Q: What does DFT-PBEsol give for a neutral Ti vacancy defect in Ba2 O6 Sn1 Ti1 in Fm-3m (40-atom cell) (remark: doubtful: the moment doesn't fit the electron count, so bands are partly filled on this k-mesh)?
A: The net spin moment of the cell is 3.463 μB and the largest spin moment on one atom is 0.332 μB.

Task: estimate the DFT-r2SCAN result for a neutral Zr vacancy (next to 6 S) in Zr3S4Se2 in P-3m1 (36-atom cell) (remark: doubtful: the moment doesn't fit the electron count, so bands are partly filled on this k-mesh).
Answer: net spin moment of the cell 3 μB and largest spin moment on one atom 0.442 μB

Q: What does DFT-HSE06 give for a neutral As vacancy (site 2 of 4) in In4GaAs4Sb in Imm2 (30-atom cell) (remark: doubtful)?
A: The net spin moment of the cell is 0.500 μB and the largest spin moment on one atom is 0.068 μB.

Task: estimate the DFT-r2SCAN result for substitutional Ti on the Al site in chalcopyrite silver aluminum telluride (25% Ti).
Answer: net spin moment of the cell 1 μB and largest spin moment on one atom 0.959 μB

Task: estimate the r²SCAN+rVV10 result for a neutral I-on-Tl antisite in MoTlOI4 in P1 (28-atom cell) (remark: not the ground state).
Answer: net spin moment of the cell 2 μB

Q: What does DFT-PBEsol give for substitutional Cu on the Fe site in As1 Fe1 K1 in P4/nmm (1 in 8) (remark: doubtful)?
A: The net spin moment of the cell is 0.048 μB and the largest spin moment on one atom is 0.503 μB.

Q: What does WC give for a neutral La vacancy defect (site 1 of 2) in Al2 Fe1 La3 O9 in P-3m1 (45-atom cell)?
A: The net spin moment of the cell is 6 μB and the largest spin moment on one atom is 1.639 μB.

Q: What does r²SCAN+D3(BJ)-ATM give for P substituting for Se (site 2 of 4) in Hf2SnS2Se4 in P3m1 (1 in 16) (remark: doubtful: the moment doesn't fit the electron count, so bands are partly filled on this k-mesh)?
A: The net spin moment of the cell is 0.556 μB and the largest spin moment on one atom is 0.125 μB.

Task: estimate the DFT-PBEsol result for a neutral In vacancy defect in In2 Se5 in I4/m (28-atom cell) (remark: doubtful: the moment doesn't fit the electron count, so bands are partly filled on this k-mesh).
Answer: net spin moment of the cell 1.625 μB and largest spin moment on one atom 0.103 μB

Q: What does r²SCAN+D3(BJ)-ATM give for substitutional Nb on the Bi site in Ba2 Bi1 O6 Ta1 in C2/m (1 in 4)?
A: The net spin moment of the cell is 2 μB and the largest spin moment on one atom is 1.006 μB.

Task: estimate the DSH result for substitutional Ge on the Au site (site 1 of 2) in potassium tetrachloroaurate in P21/c (1 in 4) (remark: doubtful: a hybrid seldom loses a moment, so this one has probably kept a false state from its start).
Answer: net spin moment of the cell 0.000 μB and largest spin moment on one atom 0.000 μB

Task: estimate the r²SCAN+D3(BJ)-ATM result for a neutral Ag-on-I antisite in Ag1 Ba2 I1 O6 in R-3 (40-atom cell) (remark: doubtful).
Answer: net spin moment of the cell 2 μB and largest spin moment on one atom 0.191 μB

Q: What does r²SCAN+D4 give for a neutral F vacancy defect in Al1 F6 Fr2 Li1 in P-3m1 (30-atom cell)?
A: The net spin moment of the cell is 1 μB and the largest spin moment on one atom is 0.058 μB.

Q: What does HSE06+D3(BJ) give for a neutral Pt vacancy defect (site 2 of 4) in Pt4 S1 Se9 V1 in P3m1 (45-atom cell) (remark: doubtful: differences from other cells or methods may come from unequal k-meshes, smearings or other settings)?
A: The net spin moment of the cell is 6.695 μB and the largest spin moment on one atom is 1.919 μB.

Task: estimate the DFT-r2SCAN result for substitutional Se on the Ag site in chalcopyrite silver indium sulfide (1 in 8).
Answer: net spin moment of the cell 1 μB and largest spin moment on one atom 0.412 μB

Q: What does DFT (LDA) give for substitutional Pb on the Mo site (site 1 of 2) in beta-magnesium molybdate (1 in 4)?
A: The net spin moment of the cell is 2 μB and the largest spin moment on one atom is 0.461 μB.